DFT results

* carbon on the oxygen site with added fluorine near the interface of a-HfO2 on a-InGaZnO4, 3.1 Å deep in a-InGaZnO4, measured from interface 1: HSE06 (remark: one site in one model; includes a wider rearrangement of the stack; an unsure charge correction; not checked against measurements) binding energy with respect to atomic F (positive = exothermic binding) at E_F = E_V of amorphous InGaZnO4 1.53 eV, F binding energy with E_F at midgap of a-InGaZnO4 (free-atom reference, positive = bound) 2.84 eV, E_bind of F (isolated-atom reference, positive = stable against loss of the atom), E_F at the amorphous InGaZnO4 CBM 4.15 eV